Task: estimate the PET-OMat-S (machine-learned potential) result for Co₄Al₃Si in P4/mmm.
Answer: elastic stiffness coefficient c44 127.8 GPa, Poisson's ratio νH in the Hill approximation 0.299, aggregate compressional wave velocity VP 6.855 km/s, transverse elastic wave velocity in the polycrystal 3.669 km/s and Debye temperature from elastic wave velocities 542.4 K

Q: What does PET-OMat-S (machine-learned potential) give for beta′-TiCu₄?
A: The elastic stiffness coefficient c44 is 76.51 GPa, the Poisson's ratio νH in the Hill approximation is 0.344, the aggregate compressional wave velocity VP is 5.025 km/s, the transverse elastic wave velocity in the polycrystal is 2.453 km/s and the Debye temperature from elastic wave velocities is 352.0 K.

Q: What does MACE-MPA-0 (machine-learned potential) give for Ti₂GaO in R3m?
A: The elastic stiffness coefficient c44 is 84.55 GPa, the Poisson's ratio νH in the Hill approximation is 0.302, the aggregate compressional wave velocity VP is 6.393 km/s, the transverse elastic wave velocity in the polycrystal is 3.407 km/s and the Debye temperature from elastic wave velocities is 484.0 K.

Q: What does MACE-MPA-0 (machine-learned potential) give for BaNiRhP₂ in I4̄m2?
A: The elastic stiffness coefficient c44 is 32.71 GPa, the Poisson's ratio νH in the Hill approximation is 0.285, the aggregate compressional wave velocity VP is 4.313 km/s, the transverse elastic wave velocity in the polycrystal is 2.366 km/s and the Debye temperature from elastic wave velocities is 291.0 K.

Q: What does EAM (force field) give for TiCu₂ in P6/mmm?
A: The elastic stiffness coefficient c44 is 24.54 GPa, the Poisson's ratio νH in the Hill approximation is 0.316, the aggregate compressional wave velocity VP is 4.830 km/s, the transverse elastic wave velocity in the polycrystal is 2.504 km/s and the Debye temperature from elastic wave velocities is 346.0 K.

Q: What does GGA-PBEsol give for Ga₄InAs₅ in I4̄m2?
A: The elastic stiffness coefficient c44 is 48.65 GPa, the Poisson's ratio νH in the Hill approximation is 0.255, the Vickers hardness predicted by an empirical model is 5.813 GPa, the aggregate compressional wave velocity VP is 4.665 km/s, the transverse elastic wave velocity in the polycrystal is 2.675 km/s and the Debye temperature from elastic wave velocities is 307.9 K.

Q: What does PET-OMat-S (machine-learned potential) give for ZrAuGa2 in P4/mmm?
A: The elastic stiffness coefficient c44 is 50.38 GPa, the Poisson's ratio νH in the Hill approximation is 0.313, the aggregate compressional wave velocity VP is 4.105 km/s, the transverse elastic wave velocity in the polycrystal is 2.141 km/s and the Debye temperature from elastic wave velocities is 273.0 K.

Q: What does PET-OMat-S (machine-learned potential) give for ScCu₂AlO₄ in P3̄m1?
A: The elastic stiffness coefficient c44 is 19.47 GPa, the Poisson's ratio νH in the Hill approximation is 0.351, the aggregate compressional wave velocity VP is 6.683 km/s, the transverse elastic wave velocity in the polycrystal is 3.201 km/s and the Debye temperature from elastic wave velocities is 472.7 K.

Q: What does PET-MAD-S 1.6 (machine-learned potential) give for Cu₂Ag₂Al in I4/mmm?
A: The elastic stiffness coefficient c44 is 75.02 GPa, the Poisson's ratio νH in the Hill approximation is 0.332, the aggregate compressional wave velocity VP is 4.349 km/s, the transverse elastic wave velocity in the polycrystal is 2.184 km/s and the Debye temperature from elastic wave velocities is 299.8 K.

Q: What does PET-MAD-S 1.6 (machine-learned potential) give for KRhTe₂ in R3̄m?
A: The elastic stiffness coefficient c44 is 21.20 GPa, the Poisson's ratio νH in the Hill approximation is 0.270, the aggregate compressional wave velocity VP is 3.450 km/s, the transverse elastic wave velocity in the polycrystal is 1.936 km/s and the Debye temperature from elastic wave velocities is 211.4 K.

Q: What does MACE-MPA-0 (machine-learned potential) give for Hf3ZrO2S2 in P3m1?
A: The elastic stiffness coefficient c44 is 73.80 GPa, the Poisson's ratio νH in the Hill approximation is 0.353, the aggregate compressional wave velocity VP is 5.093 km/s, the transverse elastic wave velocity in the polycrystal is 2.429 km/s and the Debye temperature from elastic wave velocities is 329.5 K.

Q: What does MACE-MPA-0 (machine-learned potential) give for TiMoSb in I4mm?
A: The elastic stiffness coefficient c44 is 57.57 GPa, the Poisson's ratio νH in the Hill approximation is 0.304, the aggregate compressional wave velocity VP is 5.282 km/s, the transverse elastic wave velocity in the polycrystal is 2.802 km/s and the Debye temperature from elastic wave velocities is 359.4 K.